DFT results

## a-InGaZnO4 (low density, 5.53 g/cc), In atom (bonded to 5 O; 3.90 Å from the defect) at an O vacancy (charge +2; the missing O was bonded to 2 In, 1 Ga and 1 Zn; nearest metals Ga at 2.0 Å, Zn at 2.0 Å, In at 2.2 Å, In at 2.7 Å and In at 2.8 Å)
DFT-r2SCAN results
remark: such values missed their lab check, which had only other elements; a learned potential made the glass
¹¹⁵In quadrupolar coupling constant C_Q: 277 MHz
η (EFG): 0.62

## In2O3 in the amorphous state, In atom (bonded to 5 O; 3.75 Å from the defect) at interstitial H (charge -1; as a hydroxyl; nearest metals In at 2.7 Å, In at 2.9 Å, In at 2.9 Å, In at 3.0 Å and In at 3.2 Å)
DFT-r2SCAN results
remark: such values missed their lab check, which had only other elements; a learned potential made the glass; the structure isn't a minimum in HSE06; it may ionize in a larger cell; metals trap two of the electrons, and in HSE06 such forms are almost never as stable as charge +1; includes a lasting rearrangement of the glass
¹¹⁵In quadrupolar coupling constant C_Q: -164 MHz
η (EFG): 0.36

## a-In–Ga–Zn–O with cation ratio In:Ga:Zn = 4:1:1, In atom (bonded to 5 O; 2.74 Å from the defect) at interstitial H (charge -1; as a hydroxyl; nearest metals Ga at 2.3 Å, In at 2.4 Å, In at 2.6 Å, Zn at 2.7 Å and In at 2.7 Å)
HSE06 on r2SCAN geometries results
remark: such values missed their lab check, which had only other elements; a learned potential made the glass; metals trap two of the electrons, and in HSE06 such forms are almost never as stable as charge +1
¹¹⁵In quadrupolar coupling constant C_Q: -212 MHz

## a-In–Ga–Zn–O with cation ratio In:Ga:Zn = 10:1:1, In atom (bonded to 6 O at 2.11 to 2.30 Å) (the higher in coupling of 2 such), defect-free, melt-quenched sample 3
r2SCAN with semicore states results
remark: such values missed their lab check, which had only other elements; a learned potential made the glass
¹¹⁵In quadrupolar coupling constant C_Q: 178 MHz

## amorphous In-Ga-Zn oxide (In:Ga:Zn = 1:1:2), In atom (neighbours O at 2.09, 2.10, 2.12, 2.18 and 2.21 Å; nearest metal Zn at 3.20 Å; 3.52 Å from the defect) at an O vacancy (charge +2; the missing O was bonded to 1 In, 1 Ga and 2 Zn; nearest metals Zn at 2.4 Å, Zn at 2.4 Å, Ga at 2.6 Å, Zn at 3.3 Å and Ga at 3.4 Å)
HSE06 on r2SCAN geometries results
remark: such values missed their lab check, which had only other elements; a learned potential made the glass; includes a lasting rearrangement of the glass
¹¹⁵In quadrupolar coupling constant C_Q: 191 MHz
η (EFG): 0.45

## amorphous indium gallium oxide with an atomic In:Ga ratio of 1:2, In atom (bonded to 6 O at 2.01 to 2.55 Å), defect-free, melt-quenched sample 1
HSE06 on r2SCAN geometries results
remark: such values missed their lab check, which had only other elements; a learned potential made the glass
¹¹⁵In quadrupolar coupling constant C_Q: -254 MHz

## a-In–Ga–Zn–O with cation ratio In:Ga:Zn = 4:2:3, In atom (bonded to 5 O at 2.12 to 2.36 Å), defect-free, melt-quenched sample 5
HSE06 on r2SCAN geometries results
remark: such values missed their lab check, which had only other elements; a learned potential made the glass
¹¹⁵In quadrupolar coupling constant C_Q: 283 MHz

## a-In–Ga–Zn–O with cation ratio In:Ga:Zn = 2:1:1, In atom (bonded to 4 O; to 5 O without the defect; 2.70 Å from the defect) at an O vacancy (charge +2; the missing O was bonded to 2 In, 1 Ga and 1 Zn; nearest metals In at 2.1 Å, Zn at 2.4 Å, Ga at 2.4 Å, In at 2.7 Å and In at 3.5 Å)
DFT-r2SCAN results
remark: such values missed their lab check, which had only other elements; a learned potential made the glass; the structure isn't a minimum in HSE06
¹¹⁵In quadrupolar coupling constant C_Q: 288 MHz
η (EFG): 0.58